Simulation summary

* LiAlO2 (space group I-42d): r2SCAN heat of formation -2.9 eV atom⁻¹; vs lab value: LiAlO2 (phase not stated): formation enthalpy = -1189.6 kJ/mol (298 K)
* Ni2SbTe (space group No. 187): r2SCAN heat of formation -0.2 eV atom⁻¹